Calculated properties

crystal & space group & case & theory & remark & result & observed \\
\hline
tetragonal Na2TiMoO6 & P4/mmm, tetragonal & - & LAK & - & density of states within about 0.2 eV of the Fermi energy 0.077 states/eV per atom & - \\
WMo & Cmmm & - & PBE & - & density of states within about 0.2 eV of the Fermi energy 0.537 states/eV per atom & - \\
D022 TiAl3 & I4/mmm, tetragonal & under an applied pressure of 3 GPa & PBE & - & density of states within about 0.2 eV of the Fermi energy 0.421 states/eV per atom; Fermi velocity averaged over the Fermi surface 4.703 10⁵ m/s & - \\
CoCu3Al5 & P2/m & at 4 GPa & PBE & - & density of states within about 0.2 eV of the Fermi energy 0.421 states/eV per atom; spin polarization around the Fermi energy -8.01 % & - \\
SnMoSe4 & - & nanosheet & RPBE & - & density of states within about 0.2 eV of the Fermi energy 0.341 states/eV per atom & - \\
L12 FePt3 & - & - & LDA & not the ground state & density of states within about 0.2 eV of the Fermi energy 1.250 states/eV per atom; Fermi velocity averaged over the Fermi surface 2.850 10⁵ m/s; spin polarization around the Fermi energy -45.16 %; maximum local spin moment 3.034 μB & ordered moment = 3.3 μB (for Fe) \\
WReSe2Te2 & P-6m2 & - & PBE+D3(BJ) & - & density of states within about 0.2 eV of the Fermi energy 0.454 states/eV per atom & - \\
LiPdGa2 & Fm-3m & - & PBEsol & - & density of states within about 0.2 eV of the Fermi energy 0.227 states/eV per atom; Fermi velocity averaged over the Fermi surface 10.64 10⁵ m/s & - \\
NbAl & R-3m & - & revPBE & - & density of states within about 0.2 eV of the Fermi energy 0.727 states/eV per atom; Fermi velocity averaged over the Fermi surface 4.619 10⁵ m/s & - \\
tetragonal YbZrWO6 & P4mm, tetragonal & - & PBE & - & density of states within about 0.2 eV of the Fermi energy 0.619 states/eV per atom & - \\
orthorhombic PtCo5Si3 & Amm2, orthorhombic & - & PBEsol & - & density of states within about 0.2 eV of the Fermi energy 0.962 states/eV per atom; spin polarization around the Fermi energy -57.69 %; maximum local spin moment 1.103 μB & - \\
tetragonal Cu2ZnSnO4 & P4mm, tetragonal & under an applied pressure of 1 GPa & revPBE+D3(BJ) & - & density of states within about 0.2 eV of the Fermi energy 0.267 states/eV per atom & - \\